Calculated properties

In experiments on HfSi (Pnma), the formation enthalpy is -142 kJ/mol (298 K). r2SCAN meta-GGA gives hexagonal hafnium monosilicide (HfSi) (space group P6₃/mmc) a heat of formation of -0.20 eV atom⁻¹.